Computed values

compound & symmetry & functional & bulk elastic modulus [GPa] \\
\hline
InAlF6 & P312, No. 149 & r²SCAN & 73 \\
TiV2O7 & P21/c & r²SCAN+U & 42 \\
LiMgCuGa & F-43m, No. 216 & r²SCAN & 70 \\
AgHgInS3 & C2221 & r²SCAN+rVV10 & 49 \\
La3Sc3Sb5Te & P3m1, No. 156 & r²SCAN & 62 \\
Sr6Mg23Cd & Fm-3m & r²SCAN & 30 \\
Na2BaNb4O8 & P63/mmc, No. 194 & r²SCAN+rVV10 & 158 \\
Mg2Cu3Zn & R-3m, No. 166 & r²SCAN & 98 \\
SrNd2B15H2 & P4/mmm & r²SCAN & 127 \\
Ra4Ba2Hf5TiO18 & P-3m1, No. 164 & r²SCAN & 170 \\
TiNi4H & P4/m, No. 83 & r²SCAN & 214 \\
RbSrSb & P4/nmm, No. 129 & r²SCAN & 16 \\
Ga3Rh5O12 & C2/c, No. 15 & r²SCAN & 194 \\
Ga4BiSb3 & I-42m, No. 121 & r²SCAN & 50 \\
stannite Cu2HgGeS4 & - & r²SCAN & 77 \\
K3V5O14 & P-1 & r²SCAN+rVV10 & 34 \\
TiVC & I-42d, No. 122 & r²SCAN & 219 \\
Sr16Cu8O23 & P-1, No. 2 & r²SCAN+U & 102 \\
Lu3BiTi4O14 & R-3m & r²SCAN+U & 204 \\
GaIrSe3 & Pnma, No. 62 & r²SCAN+rVV10 & 40 \\
Ca4ZnSi7 & P3m1, No. 156 & r²SCAN & 61 \\
CsDySiS4 & P212121, No. 19 & r²SCAN+rVV10 & 29 \\
NaInTe2 & R-3m, No. 166 & r²SCAN & 32 \\
MgH2Te2 & P-3m1, No. 164 & r²SCAN+rVV10 & 17 \\